reidite (ZrSiO4) (space group I41/a) by hybrid DFT (HSE06) → CBM effective mass 3.70 m_e
Br4CsInK2 (space group I4/mmm), at 1 GPa by hybrid DFT (HSE06) → CBM effective mass 0.47 m_e